First-principles data

We ran DFT (r2SCAN) on tetragonal Sr₂Pd₃GaAl₄ (No. 115) and found that its absolute value of eQV_zz/h at the gallium nucleus is 23.0 MHz and its highest ν_NQR(Ga) is 11.5 MHz.